Relaxed structures from a DFT study of interstitial Al at the Si core of the basal 30° Shockley partial in SiC (P63mc)

They can include metastable forms and reference structures, such as a clean host or a free molecule. Learned potentials proposed many of the starting structures, and made any amorphous part.

The host after the guest has left (448 C and 448 Si atoms), relaxed in r2SCAN:
896
Lattice="19.1785 -20.1684 -0.681 18.2296 20.1684 0.7312 0 0 12.3107" pbc="T T T"
C 27.47 -2.86 0.045
C 24.39 -2.787 0.019
Si 11.868 0.266 0.036
C 19.036 -2.831 0.133
Si 20.795 -2.193 0.094
C 15.391 -0.328 0.068
C 17.274 -17.956 0.201
Si 20.837 -17.331 0.203
C 20.89 -5.351 0.224
Si 19.099 -4.726 0.211
Si 15.487 -2.217 0.176
C 15.554 -15.434 0.286
C 20.889 -15.441 0.253
Si 19.115 -14.808 0.263
C 19.142 -12.912 0.29
C 24.502 -12.926 0.32
Si 15.586 -12.288 0.32
Si 20.926 -12.288 0.293
C 15.594 -10.403 0.318
C 20.932 -10.397 0.301
Si 17.37 -9.771 0.296
Si 22.714 -9.763 0.327
C 12.035 -7.891 0.346
C 17.362 -7.878 0.274
C 22.704 -7.861 0.318
Si 15.583 -7.26 0.288
Si 20.916 -7.242 0.276
C 15.561 -5.374 0.257
Si 13.781 -4.754 0.299
Si 24.479 -4.693 0.254
C 13.739 -2.861 0.263
Si 10.25 -2.317 0.33
C 13.807 -12.903 0.356
C 10.259 -10.389 0.416
C 26.288 -10.407 0.402
Si 12.039 -9.773 0.366
Si 10.255 -7.284 0.408
Si 26.276 -7.258 0.446
C 10.251 -5.412 0.413
Si 28.076 -9.781 0.474
C 28.073 -7.877 0.517
C 26.26 -5.384 0.479
Si 8.482 -4.783 0.491
C 8.488 -2.904 0.532
C 31.725 -5.373 0.645
Si 29.968 -4.724 0.624
Si 8.669 0.249 0.59
C 3.225 -2.843 0.674
C 30.133 -2.829 0.747
Si 5.002 -2.219 0.653
Si 31.862 -2.195 0.767
C 5.077 -0.325 0.752
Si 3.329 0.315 0.784
C 31.912 -0.296 0.871
Si 30.169 0.342 0.941
Si 35.431 0.322 0.855
C 3.428 2.205 0.88
Si 7.052 2.789 0.941
C 8.849 2.116 0.989
C 30.211 2.24 1.031
Si 33.743 2.846 0.968
C 7.091 4.686 1.001
Si 5.304 5.339 0.97
Si 28.485 2.969 1.123
C 28.493 4.826 1.146
Si 10.699 5.296 1.125
Si 32.019 5.374 1.064
C 10.693 7.21 1.133
Si 7.113 7.859 1.051
Si 26.713 5.423 1.216
C 26.711 7.3 1.214
Si 12.477 7.847 1.213
Si 28.49 7.906 1.158
C 12.474 9.744 1.23
Si 24.929 10.402 1.217
C 24.932 12.283 1.216
Si 25.077 0.346 1.342
C 25.001 2.254 1.268
Si 12.523 2.786 1.346
Si 23.225 2.868 1.329
C 12.498 4.683 1.256
C 17.864 4.728 1.343
C 23.184 4.756 1.293
Si 16.077 5.35 1.319
Si 21.405 5.376 1.32
C 16.054 7.246 1.283
C 21.386 7.268 1.296
Si 17.83 7.876 1.299
Si 23.156 7.9 1.269
C 17.823 9.765 1.293
C 23.152 9.779 1.257
Si 14.259 10.382 1.272
Si 19.601 10.4 1.29
C 14.274 12.28 1.3
C 19.611 12.293 1.301
Si 12.498 12.905 1.279
Si 17.837 12.914 1.316
Si 23.163 12.911 1.266
C 23.179 14.794 1.301
Si 21.416 15.433 1.342
C 14.339 2.191 1.408
C 19.702 2.22 1.395
Si 17.915 2.84 1.403
C 17.866 14.804 1.353
Si 16.098 15.437 1.363
C 16.151 17.334 1.426
Si 17.936 17.965 1.434
C 18.053 -0.318 1.546
C 23.343 -0.294 1.45
Si 19.8 0.325 1.495
C 18.012 19.861 1.508
C 21.74 -2.817 1.639
Si 23.523 -2.176 1.583
Si 14.448 0.3 1.583
C 19.934 -17.957 1.729
Si 18.17 -17.328 1.748
C 27.449 -2.9 1.723
C 16.388 -2.845 1.714
Si 18.142 -2.207 1.66
C 12.66 -0.35 1.682
C 18.217 -15.438 1.797
Si 16.448 -14.805 1.825
Si 21.793 -14.815 1.802
C 21.818 -12.917 1.83
Si 18.253 -12.289 1.833
C 18.261 -10.401 1.835
Si 20.039 -9.766 1.835
C 14.695 -7.88 1.836
C 20.03 -7.871 1.817
Si 18.247 -7.252 1.805
C 18.222 -5.364 1.763
C 23.582 -5.33 1.8
Si 16.439 -4.738 1.777
Si 21.783 -4.714 1.751
Si 12.825 -2.233 1.795
C 16.472 -12.912 1.851
Si 12.926 -12.275 1.905
Si 23.605 -12.296 1.856
C 12.93 -10.397 1.897
C 23.607 -10.402 1.875
Si 14.704 -9.771 1.859
Si 25.39 -9.776 1.938
Si 12.914 -7.265 1.873
Si 23.598 -7.232 1.862
C 12.894 -5.379 1.855
Si 11.114 -4.757 1.935
C 11.066 -2.831 1.943
Si 9.367 -9.773 1.964
C 9.365 -7.897 1.953
C 25.379 -7.878 1.963
Si 7.593 -7.274 2.015
C 7.601 -5.399 2.04
Si 27.254 -4.764 1.989
Si 28.997 -7.265 2.073
C 29.036 -5.381 2.11
Si 5.842 -4.748 2.105
Si 7.667 -2.257 2.115
Si 32.621 -4.731 2.207
C 5.879 -2.854 2.166
Si 2.355 -2.207 2.226
Si 29.187 -2.211 2.238
C 7.828 -0.365 2.193
C 32.706 -2.834 2.3
Si 34.476 -2.202 2.31
C 2.425 -0.311 2.302
Si 0.674 0.321 2.329
Si 6.028 0.289 2.28
Si 27.645 0.528 2.305
C 34.542 -0.305 2.39
Si 32.784 0.332 2.429
C 6.128 2.177 2.449
Si 4.346 2.822 2.436
C 29.286 -0.315 2.473
C 32.853 2.221 2.507
C 4.396 4.714 2.493
Si 9.781 2.728 2.619
Si 31.099 2.862 2.569
C 9.792 4.646 2.629
C 31.128 4.751 2.609
Si 8.002 5.309 2.565
C 8.01 7.221 2.595
C 27.624 2.352 2.679
Si 29.373 5.419 2.678
C 29.379 7.296 2.689
Si 9.796 7.844 2.665
C 9.795 9.746 2.7
C 25.818 9.78 2.747
Si 25.856 2.913 2.781
C 25.831 4.789 2.768
Si 13.396 5.328 2.798
Si 24.058 5.398 2.817
C 13.378 7.228 2.766
C 18.723 7.256 2.843
C 24.046 7.283 2.803
Si 15.157 7.863 2.813
Si 20.496 7.886 2.835
Si 25.82 7.906 2.759
C 15.151 9.754 2.816
C 20.49 9.772 2.825
Si 11.583 10.375 2.764
Si 16.933 10.392 2.833
Si 22.266 10.405 2.801
C 11.596 12.274 2.8
C 22.273 12.293 2.807
Si 15.17 12.908 2.849
Si 20.502 12.916 2.841
C 26.056 -0.279 2.884
C 11.607 2.136 2.889
C 22.356 2.229 2.884
Si 15.237 2.825 2.935
Si 20.576 2.849 2.918
C 15.191 4.714 2.859
C 20.528 4.738 2.87
Si 18.746 5.362 2.874
C 16.946 12.287 2.852
C 15.208 14.799 2.892
C 20.525 14.803 2.877
Si 18.759 15.436 2.902
C 20.699 -0.309 3.045
Si 22.449 0.333 2.981
C 17.034 2.208 2.951
C 18.805 17.331 2.964
Si 26.281 -2.152 3.091
C 15.398 -0.333 3.111
Si 17.143 0.313 3.06
C 19.052 -2.831 3.206
C 24.481 -2.798 3.159
Si 15.485 -2.221 3.239
Si 20.821 -2.197 3.163
C 17.275 -17.955 3.281
Si 20.839 -17.331 3.28
C 20.89 -15.441 3.332
Si 19.115 -14.808 3.341
C 17.362 -7.879 3.35
C 15.561 -5.376 3.331
C 20.896 -5.351 3.299
Si 19.104 -4.727 3.287
Si 24.494 -4.698 3.331
C 13.738 -2.866 3.319
Si 11.789 0.256 3.284
C 15.555 -15.433 3.365
C 13.808 -12.903 3.434
C 19.142 -12.912 3.368
C 24.501 -12.924 3.398
Si 15.587 -12.288 3.396
Si 20.927 -12.288 3.37
C 15.594 -10.403 3.393
C 20.933 -10.397 3.379
Si 12.039 -9.773 3.442
Si 17.37 -9.771 3.373
Si 22.714 -9.762 3.405
C 12.035 -7.892 3.423
C 22.705 -7.859 3.397
Si 15.583 -7.261 3.365
Si 20.918 -7.242 3.353
Si 13.782 -4.757 3.372
C 10.259 -10.388 3.494
C 26.291 -10.411 3.484
Si 10.255 -7.285 3.476
Si 26.29 -7.236 3.507
C 10.249 -5.415 3.483
C 26.294 -5.331 3.492
Si 28.076 -9.78 3.552
C 28.076 -7.872 3.589
Si 8.479 -4.789 3.579
C 8.475 -2.916 3.643
Si 10.228 -2.315 3.59
C 31.703 -5.363 3.717
Si 29.93 -4.725 3.687
C 3.225 -2.842 3.747
Si 5.004 -2.219 3.723
C 30.009 -2.827 3.788
Si 31.799 -2.194 3.833
C 5.086 -0.324 3.796
Si 3.333 0.314 3.842
Si 8.594 0.265 3.839
Si 35.434 0.323 3.937
C 31.875 -0.296 3.958
Si 30.112 0.348 4.02
C 3.431 2.204 3.955
Si 7.038 2.805 4.027
Si 33.744 2.847 4.049
Si 5.301 5.344 4.049
C 8.813 2.14 4.085
C 30.209 2.237 4.108
C 7.084 4.697 4.082
Si 32.02 5.375 4.142
Si 7.113 7.857 4.131
C 10.217 -0.506 4.152
Si 28.476 2.924 4.206
C 28.488 4.801 4.224
Si 10.701 5.296 4.201
C 10.693 7.209 4.212
Si 28.489 7.909 4.235
C 25.004 2.251 4.336
C 12.503 4.688 4.328
Si 26.715 5.418 4.29
C 26.712 7.297 4.29
Si 12.477 7.847 4.293
Si 23.156 7.899 4.345
C 12.473 9.745 4.312
C 23.153 9.779 4.333
Si 24.929 10.403 4.293
C 24.933 12.284 4.292
Si 23.163 12.911 4.341
Si 25.121 0.352 4.415
Si 12.537 2.796 4.418
Si 23.226 2.863 4.4
C 17.863 4.727 4.42
C 23.184 4.753 4.369
Si 16.075 5.348 4.397
Si 21.406 5.374 4.396
C 16.054 7.244 4.362
C 21.386 7.267 4.374
Si 17.83 7.876 4.377
C 17.823 9.765 4.372
Si 14.257 10.384 4.351
Si 19.601 10.4 4.367
C 14.269 12.284 4.378
C 19.612 12.293 4.38
Si 12.49 12.91 4.354
Si 17.838 12.914 4.396
C 17.867 14.803 4.435
C 23.179 14.794 4.374
Si 16.1 15.436 4.446
Si 21.416 15.433 4.419
C 23.365 -0.291 4.516
C 14.355 2.192 4.48
C 19.699 2.218 4.47
Si 17.911 2.837 4.48
C 16.161 17.332 4.52
Si 17.94 17.965 4.52
C 18.033 -0.318 4.62
Si 14.533 0.299 4.644
Si 19.788 0.322 4.566
C 18.014 19.861 4.591
C 21.742 -2.817 4.716
Si 18.134 -2.207 4.729
Si 23.523 -2.175 4.676
C 12.844 -0.366 4.737
C 19.938 -17.958 4.808
Si 18.171 -17.328 4.827
C 18.22 -5.364 4.837
Si 21.788 -4.714 4.825
C 16.376 -2.841 4.787
C 27.218 -2.736 4.841
C 18.218 -15.438 4.876
Si 16.448 -14.805 4.903
Si 21.791 -14.809 4.88
C 16.472 -12.911 4.929
C 21.819 -12.911 4.909
Si 18.253 -12.289 4.911
Si 23.608 -12.291 4.934
C 18.26 -10.401 4.913
Si 14.708 -9.777 4.936
Si 20.039 -9.766 4.913
C 14.706 -7.893 4.913
C 20.029 -7.87 4.894
Si 18.246 -7.252 4.882
Si 23.602 -7.227 4.939
C 12.927 -5.418 4.932
C 23.59 -5.33 4.877
Si 16.434 -4.736 4.853
Si 12.87 -2.26 4.868
Si 12.926 -12.274 4.981
C 12.93 -10.396 4.975
C 23.612 -10.394 4.953
Si 9.368 -9.768 5.042
Si 25.396 -9.759 5.014
C 9.368 -7.889 5.031
C 25.391 -7.849 5.035
Si 12.931 -7.285 4.95
Si 11.155 -4.836 5.009
Si 27.202 -4.66 5.019
C 11.166 -3.007 5.011
Si 7.592 -7.276 5.094
Si 28.973 -7.231 5.147
C 7.593 -5.403 5.121
C 28.985 -5.328 5.18
Si 5.833 -4.754 5.183
C 5.847 -2.868 5.245
Si 7.604 -2.249 5.197
Si 32.597 -4.726 5.281
Si 2.363 -2.207 5.306
Si 29.038 -2.154 5.266
C 7.616 -0.356 5.295
C 32.657 -2.831 5.367
Si 34.449 -2.201 5.383
C 2.444 -0.311 5.38
Si 0.682 0.32 5.408
Si 5.931 0.306 5.372
C 29.174 -0.266 5.53
C 34.534 -0.305 5.463
Si 32.778 0.33 5.497
C 6.103 2.191 5.529
Si 4.336 2.834 5.516
C 32.85 2.22 5.584
Si 31.096 2.861 5.642
C 4.39 4.723 5.572
Si 8.004 5.312 5.644
Si 9.8 2.742 5.686
C 9.798 4.654 5.706
C 31.127 4.751 5.685
Si 29.372 5.421 5.746
C 8.011 7.223 5.676
Si 9.796 7.848 5.744
C 27.592 2.377 5.754
Si 25.835 2.936 5.849
C 25.823 4.805 5.843
C 13.376 7.227 5.847
C 29.379 7.298 5.762
Si 25.82 7.909 5.835
C 9.792 9.752 5.78
C 25.819 9.783 5.823
Si 11.575 10.388 5.841
C 10.245 -0.514 5.892
C 11.638 2.155 5.949
C 15.189 4.713 5.94
C 20.526 4.74 5.946
Si 13.393 5.325 5.879
Si 24.051 5.406 5.893
C 18.722 7.257 5.92
C 24.043 7.289 5.88
Si 15.156 7.864 5.891
Si 20.495 7.888 5.912
C 15.149 9.757 5.895
C 20.49 9.773 5.902
Si 16.93 10.394 5.911
Si 22.266 10.406 5.879
C 11.578 12.296 5.876
C 16.94 12.29 5.93
C 22.274 12.294 5.885
Si 15.162 12.913 5.927
Si 20.502 12.917 5.919
C 25.945 -0.27 5.977
Si 22.439 0.34 6.042
C 17.032 2.208 6.032
C 22.352 2.235 5.956
Si 15.233 2.824 6.015
Si 20.572 2.851 5.991
Si 18.744 5.363 5.951
C 15.192 14.805 5.969
C 20.526 14.804 5.955
Si 18.76 15.438 5.982
C 18.81 17.332 6.047
C 20.691 -0.308 6.11
Si 27.592 0.558 6.114
Si 20.795 -2.197 6.226
C 15.39 -0.329 6.221
Si 11.868 0.266 6.191
Si 17.138 0.313 6.155
C 19.035 -2.832 6.273
C 24.422 -2.791 6.27
Si 15.485 -2.217 6.326
Si 26.195 -2.119 6.291
C 17.272 -17.956 6.358
Si 20.838 -17.329 6.359
C 15.553 -15.435 6.442
C 20.89 -15.439 6.41
Si 19.116 -14.806 6.419
C 19.143 -12.911 6.446
Si 20.928 -12.286 6.448
C 17.362 -7.879 6.428
Si 15.582 -7.26 6.442
Si 20.919 -7.242 6.429
C 15.56 -5.375 6.41
C 20.896 -5.352 6.372
Si 19.102 -4.727 6.36
Si 24.476 -4.686 6.422
C 13.738 -2.861 6.416
C 13.806 -12.904 6.512
C 24.504 -12.922 6.476
Si 15.586 -12.288 6.475
C 15.593 -10.403 6.473
C 20.935 -10.395 6.457
Si 12.039 -9.773 6.521
Si 17.37 -9.771 6.451
Si 22.717 -9.757 6.483
C 12.035 -7.891 6.502
C 22.71 -7.856 6.475
Si 13.781 -4.755 6.454
Si 10.25 -2.317 6.485
C 10.26 -10.388 6.571
C 26.291 -10.394 6.562
Si 28.074 -9.763 6.629
Si 10.255 -7.284 6.564
Si 26.292 -7.192 6.584
C 10.251 -5.412 6.568
C 26.288 -5.275 6.566
Si 8.482 -4.783 6.646
C 28.071 -7.849 6.668
C 8.488 -2.904 6.688
Si 8.669 0.25 6.745
C 31.674 -5.348 6.793
Si 29.892 -4.694 6.756
C 3.228 -2.843 6.831
C 29.918 -2.797 6.838
Si 5.004 -2.219 6.81
Si 31.743 -2.191 6.897
C 5.077 -0.325 6.908
Si 3.33 0.315 6.94
C 31.876 -0.297 7.02
Si 35.425 0.322 7.013
C 3.428 2.206 7.036
Si 30.134 0.342 7.088
C 8.849 2.116 7.144
Si 7.052 2.79 7.097
Si 33.74 2.845 7.126
Si 5.305 5.342 7.126
C 30.198 2.242 7.182
C 7.092 4.688 7.158
Si 32.017 5.374 7.22
Si 7.114 7.866 7.209
Si 28.476 2.977 7.278
C 28.49 4.832 7.299
Si 10.699 5.298 7.282
C 10.692 7.213 7.291
Si 28.49 7.908 7.312
C 24.98 2.287 7.409
C 12.497 4.684 7.412
C 23.175 4.767 7.446
Si 26.71 5.43 7.366
C 16.054 7.247 7.439
C 26.71 7.305 7.366
Si 12.475 7.853 7.37
Si 23.154 7.902 7.423
C 12.468 9.754 7.388
C 17.822 9.767 7.449
C 23.152 9.781 7.411
Si 14.252 10.39 7.428
Si 19.6 10.402 7.444
Si 24.929 10.402 7.372
C 24.933 12.283 7.371
Si 12.476 12.924 7.432
Si 23.163 12.911 7.421
Si 25.029 0.398 7.493
C 19.7 2.221 7.546
Si 12.524 2.786 7.502
Si 23.209 2.883 7.477
C 17.863 4.729 7.497
Si 16.076 5.351 7.474
Si 21.399 5.381 7.474
C 21.383 7.271 7.451
Si 17.829 7.878 7.455
C 14.257 12.292 7.456
C 19.609 12.295 7.457
Si 17.834 12.917 7.473
C 17.859 14.807 7.511
C 23.18 14.794 7.456
Si 16.087 15.439 7.522
Si 21.417 15.433 7.499
C 23.307 -0.281 7.601
Si 19.792 0.325 7.642
C 14.339 2.191 7.563
Si 17.913 2.84 7.557
C 16.137 17.334 7.594
Si 17.929 17.965 7.596
Si 23.428 -2.171 7.739
C 18.048 -0.319 7.695
Si 14.449 0.299 7.737
C 18.007 19.861 7.666
C 21.676 -2.818 7.782
Si 18.135 -2.208 7.804
C 12.661 -0.35 7.837
C 19.934 -17.956 7.884
Si 18.169 -17.327 7.903
C 18.222 -5.364 7.914
Si 16.438 -4.738 7.929
Si 21.773 -4.711 7.904
C 16.383 -2.845 7.863
C 18.217 -15.437 7.952
Si 16.447 -14.804 7.98
Si 21.796 -14.81 7.957
C 16.472 -12.912 8.006
C 21.823 -12.91 7.986
Si 18.253 -12.288 7.988
Si 23.611 -12.285 8.011
C 18.261 -10.4 7.99
C 23.617 -10.384 8.031
Si 14.704 -9.77 8.014
Si 20.04 -9.765 7.99
C 14.696 -7.88 7.991
C 20.03 -7.87 7.97
Si 12.915 -7.265 8.028
Si 18.247 -7.251 7.959
Si 23.599 -7.218 8.021
C 12.895 -5.378 8.01
C 23.582 -5.328 7.963
C 27.16 -2.679 8.014
Si 12.826 -2.233 7.95
Si 12.925 -12.274 8.06
C 12.93 -10.396 8.053
Si 9.367 -9.772 8.119
Si 25.402 -9.739 8.095
C 9.365 -7.896 8.108
C 25.401 -7.808 8.122
Si 11.115 -4.757 8.09
Si 27.184 -4.608 8.135
C 11.067 -2.831 8.098
Si 7.593 -7.274 8.17
Si 28.965 -7.211 8.228
C 7.602 -5.399 8.196
C 28.967 -5.303 8.265
Si 5.843 -4.748 8.26
C 5.88 -2.854 8.321
Si 7.668 -2.257 8.27
C 7.828 -0.365 8.349
Si 32.576 -4.721 8.358
C 32.607 -2.824 8.442
Si 2.355 -2.206 8.381
Si 29.003 -2.142 8.384
Si 6.028 0.29 8.435
Si 34.425 -2.2 8.459
C 2.425 -0.311 8.457
C 34.522 -0.305 8.542
Si 0.672 0.321 8.483
Si 27.605 0.564 8.469
C 29.247 -0.28 8.64
Si 32.761 0.327 8.581
C 6.128 2.177 8.604
Si 4.347 2.823 8.591
C 4.397 4.717 8.649
C 32.843 2.218 8.661
Si 31.089 2.859 8.723
Si 8.002 5.313 8.721
C 27.605 2.382 8.835
Si 9.781 2.729 8.774
C 9.792 4.647 8.784
C 31.124 4.749 8.764
Si 29.37 5.422 8.833
C 8.011 7.225 8.751
C 29.378 7.299 8.844
Si 9.795 7.854 8.82
Si 25.839 2.945 8.927
C 25.825 4.812 8.919
C 13.378 7.231 8.921
Si 25.819 7.909 8.914
C 9.789 9.762 8.856
C 25.818 9.782 8.902
Si 11.572 10.396 8.92
C 25.958 -0.153 9.025
C 11.607 2.136 9.044
C 22.345 2.246 9.038
C 15.19 4.714 9.014
C 20.522 4.744 9.025
Si 13.396 5.33 8.953
Si 18.742 5.365 9.029
Si 24.049 5.41 8.971
C 18.721 7.259 8.998
C 24.042 7.292 8.958
Si 15.156 7.867 8.968
Si 20.493 7.89 8.99
C 15.148 9.76 8.97
C 20.489 9.775 8.979
Si 16.929 10.396 8.988
Si 22.265 10.406 8.957
C 11.57 12.307 8.957
C 16.936 12.294 9.007
C 22.273 12.294 8.962
Si 15.156 12.918 9.004
Si 20.501 12.917 8.996
C 15.178 14.812 9.045
C 20.524 14.803 9.032
Si 22.416 0.351 9.131
C 17.035 2.208 9.107
Si 15.237 2.825 9.09
Si 20.567 2.856 9.072
Si 18.758 15.437 9.057
C 18.805 17.331 9.118
C 20.676 -0.304 9.197
Si 17.143 0.312 9.215
C 24.288 -2.775 9.286
Si 20.772 -2.193 9.309
Si 26.001 -1.998 9.349
C 15.399 -0.333 9.266
C 17.272 -17.955 9.433
Si 20.839 -17.33 9.434
Si 19.096 -4.726 9.441
C 19.021 -2.832 9.357
Si 15.486 -2.221 9.394
Si 11.79 0.256 9.44
C 15.554 -15.434 9.518
C 20.89 -15.439 9.486
Si 19.115 -14.807 9.495
C 19.143 -12.911 9.523
Si 20.927 -12.287 9.525
C 15.594 -10.403 9.548
C 20.933 -10.396 9.534
Si 17.37 -9.771 9.528
C 17.362 -7.878 9.505
Si 15.583 -7.26 9.52
Si 20.916 -7.242 9.507
C 15.562 -5.375 9.486
C 20.889 -5.351 9.453
Si 13.782 -4.757 9.527
Si 24.459 -4.655 9.505
C 13.739 -2.866 9.474
C 13.807 -12.903 9.589
C 24.502 -12.919 9.553
Si 15.586 -12.287 9.551
C 10.259 -10.387 9.65
C 26.292 -10.397 9.635
Si 12.039 -9.773 9.598
Si 22.714 -9.758 9.56
C 12.035 -7.891 9.579
C 22.704 -7.859 9.55
Si 10.255 -7.285 9.632
C 10.25 -5.414 9.639
Si 28.072 -9.759 9.707
Si 26.299 -7.157 9.692
C 26.308 -5.178 9.719
Si 8.479 -4.789 9.735
Si 10.229 -2.315 9.746
C 28.071 -7.838 9.752
C 8.476 -2.916 9.798
C 31.667 -5.343 9.877
Si 29.875 -4.7 9.854
C 3.227 -2.842 9.901
Si 5.004 -2.219 9.878
C 29.84 -2.802 9.981
Si 31.722 -2.186 10.001
C 5.086 -0.324 9.95
Si 3.333 0.315 9.996
Si 8.594 0.265 9.994
C 31.857 -0.294 10.115
Si 35.429 0.323 10.087
C 3.431 2.205 10.11
Si 30.098 0.347 10.185
C 8.813 2.141 10.241
Si 7.038 2.805 10.182
Si 33.741 2.847 10.2
C 7.084 4.698 10.236
Si 5.302 5.347 10.203
C 10.217 -0.505 10.308
C 30.199 2.238 10.265
Si 32.018 5.374 10.296
Si 7.114 7.865 10.284
Si 28.471 2.933 10.361
C 28.485 4.808 10.38
Si 10.701 5.298 10.355
Si 26.712 5.423 10.447
C 10.693 7.213 10.364
C 26.71 7.301 10.446
Si 12.476 7.852 10.445
Si 28.489 7.91 10.391
Si 24.93 10.403 10.449
C 24.933 12.285 10.448
Si 25.056 0.469 10.545
C 24.975 2.329 10.488
C 12.503 4.689 10.483
C 23.172 4.776 10.525
C 16.053 7.246 10.515
C 21.382 7.274 10.529
Si 17.829 7.878 10.532
Si 23.154 7.903 10.501
C 12.469 9.753 10.463
C 17.822 9.767 10.526
C 23.152 9.781 10.489
Si 14.253 10.391 10.505
Si 19.601 10.402 10.522
C 14.257 12.293 10.533
C 19.61 12.294 10.534
Si 12.475 12.926 10.512
Si 17.835 12.916 10.549
Si 23.163 12.912 10.497
C 23.18 14.795 10.529
C 14.356 2.192 10.635
C 19.699 2.221 10.629
Si 12.537 2.797 10.573
Si 17.911 2.838 10.637
Si 23.204 2.897 10.557
C 17.862 4.728 10.576
Si 16.075 5.349 10.552
Si 21.397 5.386 10.552
C 17.861 14.806 10.586
Si 16.091 15.438 10.594
Si 21.417 15.434 10.573
C 23.328 -0.265 10.667
Si 19.785 0.325 10.728
C 16.145 17.333 10.656
Si 17.932 17.966 10.665
C 18.009 19.861 10.742
Si 23.394 -2.164 10.806
C 18.032 -0.317 10.781
Si 14.534 0.298 10.8
C 16.374 -2.841 10.947
C 21.661 -2.818 10.868
Si 18.131 -2.206 10.891
C 12.846 -0.366 10.893
C 19.937 -17.958 10.961
Si 18.17 -17.328 10.98
C 18.218 -15.438 11.029
Si 21.791 -14.809 11.035
C 20.029 -7.869 11.049
Si 18.245 -7.251 11.038
C 18.219 -5.362 10.995
C 23.572 -5.334 11.035
Si 16.433 -4.736 11.01
Si 21.768 -4.714 10.985
Si 12.872 -2.26 11.024
Si 16.447 -14.805 11.057
C 16.472 -12.911 11.084
C 21.819 -12.911 11.064
Si 12.926 -12.274 11.137
Si 18.253 -12.288 11.065
Si 23.607 -12.291 11.09
C 12.93 -10.396 11.13
C 18.26 -10.4 11.068
C 23.611 -10.394 11.108
Si 14.709 -9.776 11.092
Si 20.039 -9.766 11.068
C 14.707 -7.893 11.069
Si 12.932 -7.285 11.106
Si 23.593 -7.227 11.093
C 12.928 -5.417 11.088
Si 9.368 -9.768 11.198
Si 25.395 -9.758 11.162
C 9.368 -7.889 11.187
C 25.386 -7.845 11.185
Si 7.592 -7.276 11.249
Si 11.155 -4.836 11.164
C 11.167 -3.007 11.167
Si 28.982 -7.241 11.318
C 7.593 -5.403 11.276
Si 5.833 -4.754 11.338
C 29.015 -5.347 11.377
Si 27.256 -4.662 11.425
Si 32.603 -4.727 11.431
C 5.847 -2.868 11.4
Si 7.604 -2.249 11.352
C 7.616 -0.356 11.45
C 32.667 -2.83 11.499
Si 2.362 -2.207 11.457
Si 34.455 -2.201 11.521
C 2.443 -0.311 11.532
Si 5.931 0.306 11.526
C 34.538 -0.305 11.613
Si 0.681 0.32 11.559
Si 32.784 0.332 11.648
Si 29.114 -2.158 11.666
Si 26.009 -1.997 11.749
C 29.2 -0.265 11.719
C 6.103 2.191 11.684
C 32.851 2.221 11.735
Si 4.336 2.834 11.671
C 4.39 4.723 11.726
Si 9.8 2.742 11.841
Si 31.096 2.862 11.795
C 31.127 4.751 11.84
Si 8.004 5.312 11.797
C 8.01 7.224 11.827
C 27.598 2.376 11.909
C 9.798 4.654 11.86
Si 29.372 5.421 11.902
C 29.379 7.298 11.919
Si 9.796 7.848 11.896
C 9.792 9.754 11.93
C 10.245 -0.514 12.048
Si 25.838 2.939 12.014
C 25.824 4.807 12.005
Si 13.394 5.325 12.033
C 13.377 7.227 11.998
C 24.043 7.291 12.036
Si 15.156 7.864 12.044
Si 25.82 7.908 11.992
C 15.15 9.756 12.046
C 25.819 9.783 11.98
Si 11.578 10.385 11.998
Si 22.266 10.406 12.035
C 11.584 12.29 12.038
C 22.274 12.295 12.04
C 25.915 -0.18 12.052
C 11.638 2.155 12.103
C 22.354 2.242 12.119
C 15.189 4.713 12.095
C 20.525 4.742 12.103
Si 18.744 5.364 12.107
Si 24.051 5.408 12.051
C 18.722 7.258 12.075
Si 20.494 7.889 12.068
C 20.489 9.774 12.058
Si 16.931 10.393 12.065
C 16.942 12.29 12.083
Si 15.165 12.912 12.081
Si 20.502 12.917 12.073
C 15.196 14.804 12.119
C 20.526 14.804 12.108
Si 18.759 15.438 12.133
Si 22.442 0.348 12.208
C 17.032 2.208 12.19
Si 15.234 2.824 12.171
Si 20.573 2.854 12.152
C 18.808 17.332 12.193
C 20.695 -0.304 12.277
Si 17.14 0.314 12.316
Si 27.595 0.553 12.259
